According to GW (G0W0 from PBE), wurtzite AlAs in P63mc has a theoretical Eg^dir of 2.478 eV. In the lab, AlAs (F-43m) shows a smallest direct gap of 3.13 eV (Γ point).
According to DFT-PBEsol, Ti2LaNaO6 in No. 123 (at the lattice parameters of NaLaZr2O6) has an avg. NN distance rNN of 2.206 Å and a mean distance between the titanium site and the 6 closest atoms of 2.058 Å.